Crystal & Symmetry & Functional & Remark & ΔH_f [eV atom⁻¹] \\
\hline
LaSiGeNbO8 & I-4m2, #119 & SevenNet-l3i5 (machine-learned potential) & - & -2.49 \\
Dy3Fe4Ni9B2 & P6/mmm & PBE & - & -0.34 \\
FeKSe2O8 & P321, #150 & PBE+U & - & -1.42 \\
Zr2TiN3 & P-3m1, #164 & TPSS & - & -1.80 \\
WSnS3Se & P3m1, #156 & LDA & doubtful: it includes the strain energy of another functional's geometry & -0.39 \\
Hf2SiGeO8 & I-4, #82 & MACE-MPA-0+D3(BJ) (machine-learned potential) & - & -3.12 \\
Zn2Cd4SSe5 & P3m1, #156 & MACE-MPA-0 (machine-learned potential) & - & -0.65 \\
W2ZnCdO8 & P2, #3 & LDA & - & -2.22 \\
NiIrSi2 & Pmn21, #31 & LAK & doubtful: it includes the strain energy of another functional's geometry & -0.55 \\
MoWO6 & P21, #4 & r²SCAN & - & -2.20 \\
GeTiO3 & R-3, #148 & r2SCAN+rVV10 & doubtful: it includes the strain energy of another functional's geometry & -2.51 \\
HfCo2Si2 & I4/mmm, #139 & MACE-MPA-0 (machine-learned potential) & - & -0.76 \\